Simulation summary

Q: What does r2SCAN ΔSCF on r2SCAN+rVV10 geometries give for a C atom (in a molecule with no bond to the surface; bonded to H and 2 C; one of 5 alike) of intact adsorbed SiPh(OMe)3 on hydroxylated (0001) surface of α-Al2O3 with a bridging OH density of 15.3 nm⁻² (at a coverage of 0.73/nm²) (remark: not checked against measurements)?
A: The core-level C 1s binding-energy shift (relative to C bonded to H and 2 C in gaseous SiPh(OMe)3, a mean over 5 such atoms) is -0.42 eV, the initial-state part of the C 1s shift (relative to C bonded to H and 2 C in gaseous SiPh(OMe)3, a mean over 5 such atoms) is 0.39 eV and the final-state (screening) part of the C 1s shift (relative to C bonded to H and 2 C in gaseous SiPh(OMe)3, a mean over 5 such atoms) is -0.81 eV.